Crystal & Space group & System & Functional & Result & experimental value \\
\hline
hexagonal CaMgAu$_4$ & P6/mmm & - & DFT-r2SCAN & absorption cross section per unit volume of a small sphere in water from 400 to 700 nm 33 μm²/μm³; absorption cross section per unit volume of a small sphere in water from 700 to 1350 nm 5.7 μm²/μm³ & - \\
monoclinic AgSnGeO$_5$ & C2/c & 119Sn nuclear gamma resonance (NGR) spectrum & DFT-r2SCAN & Sn isomer shift relative to CaSnO$_3$ or SnO$_2$ 0.01 mm/s; Sn quadrupole splitting -0.48 mm/s; V$_{zz}$(Sn) 5.36 ×10²¹ V/m²; EFG asymmetry parameter η at the Sn site 0.66 & - \\
tetragonal Lu$_2$PoO$_2$ & I4/mmm & - & r2SCAN shifted to the HSE06 gap & n$_∞$ 2.78; clamped-ion dielectric permittivity ε(∞) 7.74; n at 589 nm 3.23; long-wavelength birefringence 0.413; birefringence Δn at 589 nm 0.859; direct absorption onset at α = 1 μm⁻¹ 2.18 eV & - \\
monoclinic IrVO$_5$ & C2/c & - & DFT-r2SCAN & D(E$_F$) 0.11 per eV per atom & - \\
KUO3 & Pm-3m & - & r2SCAN+U & electron effective mass m$_n$* (density of states) 4.6 m0; CB effective density of states at room temperature 2.5e+20 cm⁻³; separation between the lowest conduction band and the next one of the same spin 0.00 eV; VB1–VB2 splitting in the spin channel of the VBM 0.96 eV & - \\
Sr3MgMn2O7 & Pmm2 & - & r2SCAN+U & volume scaling exponent of the magnetic moment 0.21; bulk modulus 120 GPa & - \\
hexagonal LaPuCl$_6$ & P$\bar{6}$ & - & r2SCAN+rVV10 & hole effective mass along c 15 m0 & - \\
Mg4NbPt5 & P4/mmm & - & DFT-r2SCAN & absorption cross section per unit volume of a small sphere in water from 400 to 700 nm 18 μm²/μm³; absorption cross section per unit volume of a small sphere in water from 700 to 1350 nm 3.8 μm²/μm³ & - \\
orthorhombic V$_{12}$RuSi$_3$ & Pmmm & - & DFT-r2SCAN & imaginary part of the dielectric constant due to interband transitions at 3 eV 20; imaginary part of the dielectric constant due to interband transitions at 5 eV 10 & - \\
orthorhombic TaNb$_2$WSe$_8$ & Imm2 & - & DFT-HSE06 & calculated band gap 0.1 eV & - \\
monoclinic TiTa$_6$Ru$_2$ & C2/m & - & DFT-r2SCAN & C$_{46}$ 1.3 GPa & - \\
tetragonal WCrIr$_2$ & I4/mmm & - & DFT-r2SCAN & bare Drude plasma energy 5.28 eV; smallest principal value of unscreened ħω_p 4.75 eV; opaque-surface solar absorptance α$_{sol}$ 38 %; VLT (10 nm film) 13 %; width of the hyperbolic region 0.00 eV; average interband dielectric loss factor ε″ over the 800–2500 nm band 39 & - \\
tetragonal Li$_2$Ti$_2$NiPdGa$_2$ & P$\bar{4}$m2 & - & DFT-r2SCAN & formation enthalpy -0.5 eV per atom & - \\
tetragonal Ba$_3$GeS$_5$ & I4/mcm & - & DFT-r2SCAN & non-SOC r2SCAN band gap 2.12 eV & Ba3GeS5 (orthorhombic, Pnma): band gap = 3.0 eV (single crystal) \\
tetragonal LaScTaIr$_2$ & I$\bar{4}$m2 & - & DFT-r2SCAN & reflectance at a wavelength of 450 nm 43 %; reflectance at a wavelength of 550 nm 50 %; reflectance at a wavelength of 633 nm 56 %; reflectance at a wavelength of 650 nm 55 % & - \\
monoclinic Sn$_2$I$_3$Cl & C2/m & - & r2SCAN+rVV10 & band center ε_3p − E$_{VBM}$ of occupied Cl states -2.79 eV & - \\
triclinic C$_{10}$H$_{24}$CuN$_4$O$_{14}$ & P$\bar{1}$ & - & r2SCAN+rVV10 & average QTAIM atomic volume of N 12.8 Å3; average QTAIM atomic volume of H 3.5 Å3; average QTAIM atomic volume of Cu 9.5 Å3; average QTAIM atomic volume of C 6.1 Å3; average QTAIM atomic volume of O 16.9 Å3 & - \\
rhombohedral Mg$_2$Sc$_3$TiS$_8$ & R$\bar{3}$m & - & DFT-r2SCAN & electron band mass 0.78 m0 & - \\
orthorhombic Zr$_3$Rh & Cmcm & - & DFT-r2SCAN & bare Drude plasma energy 3.10 eV; smallest principal value of unscreened ħω_p 2.68 eV; lowest plasmon energy ħω_pl 13.91 eV; negative of the ratio of the real to the imaginary part of the permittivity at 633 nm 0.14; opaque-surface solar absorptance α$_{sol}$ 37 %; VLT (10 nm film) 18 % & - \\
rhombohedral Zr$_2$VAl$_3$ & R$\bar{3}$m & - & DFT-r2SCAN & calculated band gap 0.0 eV & - \\
Y5Sb4Te & Immm & - & r2SCAN+rVV10 & occupied Te 5s band centre relative to E$_F$ -12.58 eV; Te 5p electron count per atom (filled states) 4.6; occupied Te 5p band centre relative to E$_F$ -4.25 eV & - \\
orthorhombic Sm$_3$Ir$_2$Si$_2$ & Cmcm & - & DFT-r2SCAN & Drude plasma frequency 2.66 eV; √⟨v_F²⟩ 3.74 ×10⁵ m/s; ρλ 27.9 ×10⁻¹⁶ Ω m²; ω$_p$,min 1.83 eV; maximum plasma frequency 3.34 eV; best-axis ρλ 16.9 ×10⁻¹⁶ Ω m² & - \\
cubic Cs$_2$MgVF$_6$ & Fm$\bar{3}$m & - & DFT-HSE06 & calculated E$_g$ (direct) 4.91 eV & - \\
orthorhombic Y$_5$Sc & Cmmm & - & DFT-r2SCAN & net magnetization 0.2 μB per atom & - \\